formula; symmetry; case; theory; remark; ΔE_f [eV]
ZnAl; P4/nmm; neutral Al antisite on the Zn site, 32-atom cell, Al-rich; SevenNet-0 (machine-learned potential); -; 0.1
WTiMo2S8; Imm2; neutral W antisite on the Mo site, 24-atom cell, from the pure elements; r2SCAN+rVV10; doubtful: it includes the strain energy of another functional's geometry; 0.2
PtZn3; Pm-3m; neutral Pt-site vacancy, 32-atom cell, Zn-rich; r2SCAN+D3(BJ); -; 0.3
Pt3Ni2CuAl6; Cmmm; neutral Al antisite on the Ni site, 24-atom cell, from the pure elements; HSE; doubtful: it includes the strain energy of another functional's geometry; 1.5